First-principles data

PBEsol predicts that TiSn2O6 (space group P-31m, #162) (lattice parameters set to ZrSn2O6 values) has a single-crystal elastic constant C33 of 197.0 GPa, a single-crystal elastic constant C44 of 108.8 GPa, a Poisson's ratio νH in the Hill approximation of 0.236, an aggregate compressional wave velocity VP of 6.723 km s⁻¹, a transverse sound velocity vt of the polycrystalline aggregate of 3.950 km s⁻¹ and a Debye temperature (elastic) of 565.6 K.
r2SCAN gives MgTaAu6 (space group P4/mmm, #123) a single-crystal elastic constant C33 of 163.7 GPa, a single-crystal elastic constant C44 of 41.89 GPa and a Poisson's ratio νH in the Hill approximation of 0.421.
PBEsol predicts that Ti3Fe2Pd (space group P4/mmm, #123) has a single-crystal elastic constant C33 of 297.3 GPa, a single-crystal elastic constant C44 of 65.61 GPa, a Poisson's ratio νH in the Hill approximation of 0.328, an aggregate compressional wave velocity VP of 6.245 km s⁻¹, a transverse sound velocity vt of the polycrystalline aggregate of 3.162 km s⁻¹ and a Debye temperature (elastic) of 445.4 K.
HSE03 gives LaCoAl6 (space group P4/mmm, #123) a single-crystal elastic constant C33 of 164.4 GPa, a single-crystal elastic constant C44 of 54.14 GPa, a Poisson's ratio νH in the Hill approximation of 0.246, an aggregate compressional wave velocity VP of 6.378 km s⁻¹, a transverse sound velocity vt of the polycrystalline aggregate of 3.702 km s⁻¹ and a Debye temperature (elastic) of 462.7 K.
GAM predicts that Ba2RuMgN (space group P4/mmm, #123) has a single-crystal elastic constant C33 of 200.9 GPa, a single-crystal elastic constant C44 of 26.24 GPa, a Poisson's ratio νH in the Hill approximation of 0.287, an aggregate compressional wave velocity VP of 3.930 km s⁻¹, a transverse sound velocity vt of the polycrystalline aggregate of 2.148 km s⁻¹ and a Debye temperature (elastic) of 236.2 K.
PBEsol gives CaIn2Sb (space group P4/mmm, #123) a single-crystal elastic constant C33 of 54.99 GPa, a single-crystal elastic constant C44 of 13.96 GPa, a Poisson's ratio νH in the Hill approximation of 0.351, an aggregate compressional wave velocity VP of 3.126 km s⁻¹, a transverse sound velocity vt of the polycrystalline aggregate of 1.497 km s⁻¹ and a Debye temperature (elastic) of 169.4 K.
rev-vdW-DF2 gives Si2Te3 (space group P-31m, #162) a single-crystal elastic constant C33 of 35.41 GPa, a single-crystal elastic constant C44 of 8.20 GPa and a Poisson's ratio νH in the Hill approximation of 0.309.
r2SCAN gives Lu6MoO12 (space group R-3, #148) (lattice parameters set to Sc6MoO12 values) a single-crystal elastic constant C33 of 415.1 GPa, a single-crystal elastic constant C44 of 93.83 GPa, a Poisson's ratio νH in the Hill approximation of 0.346, an aggregate compressional wave velocity VP of 6.124 km s⁻¹, a transverse sound velocity vt of the polycrystalline aggregate of 2.973 km s⁻¹ and a Debye temperature (elastic) of 443.3 K.
PBEsol gives NiAu5Ag2 (space group I4/mmm, #139) a single-crystal elastic constant C33 of 192.9 GPa, a single-crystal elastic constant C44 of 50.86 GPa, a Poisson's ratio νH in the Hill approximation of 0.402, an aggregate compressional wave velocity VP of 3.584 km s⁻¹, a transverse sound velocity vt of the polycrystalline aggregate of 1.450 km s⁻¹ and a Debye temperature (elastic) of 193.7 K.
PBEsol gives PtCu6 (space group R-3, #148) (lattice parameters set to NiCu6 values) a single-crystal elastic constant C33 of 418.6 GPa, a single-crystal elastic constant C44 of 60.87 GPa, a Poisson's ratio νH in the Hill approximation of 0.373, an aggregate compressional wave velocity VP of 5.357 km s⁻¹, a transverse sound velocity vt of the polycrystalline aggregate of 2.410 km s⁻¹ and a Debye temperature (elastic) of 362.3 K.
rVV10 predicts that WF4 (space group I4/mmm, #139) has a single-crystal elastic constant C33 of 53.19 GPa, a single-crystal elastic constant C44 of 19.45 GPa and a Poisson's ratio νH in the Hill approximation of 0.234.
HSE06+D3 gives BBr3 (space group P6_3/m, #176) (at 8 GPa) a single-crystal elastic constant C33 of 66.03 GPa, a single-crystal elastic constant C44 of 13.13 GPa and a Poisson's ratio νH in the Hill approximation of 0.294.
optPBE-vdW gives B4P2AsSb (space group P3m1, #156) a single-crystal elastic constant C33 of 357.9 GPa, a single-crystal elastic constant C44 of 97.91 GPa, a Poisson's ratio νH in the Hill approximation of 0.143, a theoretical Vickers hardness (Hv, empirical model) of 18.09 GPa, an aggregate compressional wave velocity VP of 8.046 km s⁻¹ and a transverse sound velocity vt of the polycrystalline aggregate of 5.193 km s⁻¹.
PBEsol+D3 gives LiInGeS4 (space group I-4, #82) a single-crystal elastic constant C33 of 46.13 GPa, a single-crystal elastic constant C44 of 25.28 GPa, a Poisson's ratio νH in the Hill approximation of 0.311, an aggregate compressional wave velocity VP of 3.824 km s⁻¹, a transverse sound velocity vt of the polycrystalline aggregate of 2.004 km s⁻¹ and a Debye temperature (elastic) of 236.8 K.
r2SCAN predicts that Ag5Ge (space group R32) has a single-crystal elastic constant C33 of 144.3 GPa, a single-crystal elastic constant C44 of 20.86 GPa, a Poisson's ratio νH in the Hill approximation of 0.413, an aggregate compressional wave velocity VP of 3.552 km s⁻¹, a transverse sound velocity vt of the polycrystalline aggregate of 1.370 km s⁻¹ and a Debye temperature (elastic) of 178.9 K.
PBEsol predicts that InScO3 (space group P6_3/mmc, #194) has a single-crystal elastic constant C33 of 252.3 GPa, a single-crystal elastic constant C44 of 63.65 GPa, a Poisson's ratio νH in the Hill approximation of 0.336, an aggregate compressional wave velocity VP of 6.756 km s⁻¹, a transverse sound velocity vt of the polycrystalline aggregate of 3.357 km s⁻¹ and a Debye temperature (elastic) of 479.7 K.
PBEsol gives LiNa2AgO2 (space group I4/mmm, #139) a single-crystal elastic constant C33 of 254.7 GPa, a single-crystal elastic constant C44 of 16.20 GPa, a Poisson's ratio νH in the Hill approximation of 0.254, an aggregate compressional wave velocity VP of 4.974 km s⁻¹, a transverse sound velocity vt of the polycrystalline aggregate of 2.856 km s⁻¹ and a Debye temperature (elastic) of 385.7 K.
r2SCAN gives Rh2Cu7 (space group P-31m) a single-crystal elastic constant C33 of 321.7 GPa, a single-crystal elastic constant C44 of 56.50 GPa, a Poisson's ratio νH in the Hill approximation of 0.329, an aggregate compressional wave velocity VP of 5.343 km s⁻¹, a transverse sound velocity vt of the polycrystalline aggregate of 2.697 km s⁻¹ and a Debye temperature (elastic) of 392.5 K.
r2SCAN gives MAX-phase V2GaC a single-crystal elastic constant C33 of 327.8 GPa, a single-crystal elastic constant C44 of 152.7 GPa, a Poisson's ratio νH in the Hill approximation of 0.214, an aggregate compressional wave velocity VP of 7.505 km s⁻¹, a transverse sound velocity vt of the polycrystalline aggregate of 4.526 km s⁻¹ and a Debye temperature (elastic) of 654.8 K.
rev-vdW-DF2 predicts that PoBiBr (space group P3m1, #156) has a single-crystal elastic constant C33 of 31.67 GPa, a single-crystal elastic constant C44 of 13.82 GPa and a Poisson's ratio νH in the Hill approximation of 0.276.
PBEsol gives LaCo2Ga2 (space group P4/nmm) a single-crystal elastic constant C33 of 165.3 GPa, a single-crystal elastic constant C44 of 34.98 GPa, a Poisson's ratio νH in the Hill approximation of 0.359, an aggregate compressional wave velocity VP of 4.586 km s⁻¹, a transverse sound velocity vt of the polycrystalline aggregate of 2.149 km s⁻¹ and a Debye temperature (elastic) of 282.4 K.
PBEsol predicts that Mo4IrRhCo2 (space group P4/mmm) has a single-crystal elastic constant C33 of 485.8 GPa, a single-crystal elastic constant C44 of 192.5 GPa, a Poisson's ratio νH in the Hill approximation of 0.285, an aggregate compressional wave velocity VP of 6.370 km s⁻¹, a transverse sound velocity vt of the polycrystalline aggregate of 3.490 km s⁻¹ and a Debye temperature (elastic) of 486.6 K.
LDA predicts that Ti2PBi (space group P63/mmc) has a single-crystal elastic constant C33 of 191.5 GPa, a single-crystal elastic constant C44 of 113.2 GPa, a Poisson's ratio νH in the Hill approximation of 0.263, an aggregate compressional wave velocity VP of 5.259 km s⁻¹, a transverse sound velocity vt of the polycrystalline aggregate of 2.982 km s⁻¹ and a Debye temperature (elastic) of 378.0 K.
r2SCAN predicts that Ru2Co2Ag (space group I4mm, #107) (remark: doubtful) has a single-crystal elastic constant C33 of 217.6 GPa, a single-crystal elastic constant C44 of 112.6 GPa, a Poisson's ratio νH in the Hill approximation of 0.237, an aggregate compressional wave velocity VP of 3.992 km s⁻¹, a transverse sound velocity vt of the polycrystalline aggregate of 2.344 km s⁻¹ and a Debye temperature (elastic) of 326.2 K.